First-principles data

Compound & Space group & Case & Theory & Remark & Magnetic moment [μB per atom] & lab value \\
\hline
alpha-MnS & Fm-3m & on the lattice of MnSe & DFT-PBEsol & - & 2.2 & - \\
IrCo3 & Pm-3m & - & DFT-PBE & - & 1.3 & - \\
Co$_2$NiPt & I4/mmm & on the lattice of Co2NiCu & DFT-PBEsol & - & 1.1 & - \\
Au$_2$CoSn & Fm$\bar{3}$m & - & DFT-PBEsol & not the ground state & 0.4 & - \\
bcc elemental iron & - & -3.6% uniaxial strain along [001] & DFT-PBE & - & 2.1 & unstrained Fe (Im-3m): saturation moment per atom = 2.22 μB (bulk) \\
MnFe & Pm$\bar{3}$m & - & DFT (LDA) & - & 1.4 & - \\
TiNbCo$_3$Al$_3$ & P$\bar{4}$m2 & - & DFT-PBEsol & - & 0.3 & - \\
MnVO$_3$ & R$\bar{3}$ & - & DFT-PBEsol & - & 0.8 & - \\